Simulation summary

Compound & Case & Theory & Remark & Result \\
\hline
N_O substitutional defect near the SiO2/Al0.25Ga0.75N interface, polar-face model & 5.5 Å into the amorphous SiO2 from interface 2, the N face, (000-1), of Al0.25Ga0.75N against SiO2, at a site bonded to 2 Si & TASK & one site in one model; not converged with the cell's size; the same calculation in HSE06 missed its lab check & effective correlation energy U (charge +1) 0.80 eV \\
clean RuAl(110) & ordered monolayer of the alcohol C10H5F17O (R-OH → RO* + ½ H2, R = 1H,1H,2H,2H-perfluorodecyl), 2.66 molecules per nm², 1 per cell & rev-vdW-DF2 & r2SCAN+rVV10's magnetism here may be an artefact & number of gauche bonds in the tails 0 per cell; mean number of bonds to the surface 3 per molecule; mean bond length from the molecule's O to the surface's Al 1.98 Å; bond length from the molecule's O to the surface's Ru 2.31 Å \\